Computed values

Sn₂Au₇Ca₃Ge₂ [Imm2] by DFT (r2SCAN) -> bulk modulus 82 GPa
Sc20Zr7N26 [R3m], wavelength: 555, thickness: 200 by PBEsol, for the best-conducting or the mean polarisation -> energy of the lowest plasmon for the best-conducting or the mean polarisation 1.85 eV
L11 PtCu [R-3m], (0001) surface by DFT (r2SCAN) -> surface energy 1.71 J/m²
MnMgGe [P4/nmm] by DFT (r2SCAN) -> calculated band gap 0.00 eV
NiGeO₃ [R3̄], (101̄4) face by r2SCAN+U -> surface energy 1.34 J/m²
ScDy₄S₇ [C2/m] by r2SCAN+rVV10 -> energy of formation -2.40 eV per atom
Y₃ONS₂ [C2/m] by hybrid DFT (HSE06) -> net moment 0.00 μB per atom
Re₆CN [P6̄m2] by DFT (r2SCAN) -> density 19.32 g/cm³, cohesive energy 7.29 eV/atom, states at Fermi level 0.432 per eV per atom
Zn₂SrSb₂ [P3̄m1], (0001) face by DFT (r2SCAN) -> ionization potential 4.67 eV
Al₄Au₃Mg₄LiO₁₂ [C2/m] by r2SCAN+rVV10 -> net moment 0.00 μB per atom
Bi₃YPbSi₃O₁₃ [P6₃] by DFT (r2SCAN) -> density 6.98 g/cm³, energy above competing phases 15 meV/atom, cohesive energy 5.48 eV/atom
NaMoO2 [P-1], (010) surface by DFT (r2SCAN) -> surface energy 2.13 J/m²